First-principles data

compound	symmetry	system	method	result
VGeO4	Cmmm	-	DFT (PBE)	electronic density of states near the Fermi level (within about 0.2 eV) 0.479 states/eV per atom; spin polarization near the Fermi level 94.18 %; largest local spin magnetic moment μ_spin 0.789 μ_B
PtNi3Ge4	P4/mmm	at 10 GPa	RPBE	electronic density of states near the Fermi level (within about 0.2 eV) 0.536 states/eV per atom
tetragonal ordered Hf0.25Ti0.75N	No. 123	-	revPBE	electronic density of states near the Fermi level (within about 0.2 eV) 0.421 states/eV per atom
trigonal AgCo3CuIn	No. 156	-	DFT (PBE)	electronic density of states near the Fermi level (within about 0.2 eV) 1.398 states/eV per atom; spin polarization near the Fermi level -69.00 %; largest local spin magnetic moment μ_spin 1.397 μ_B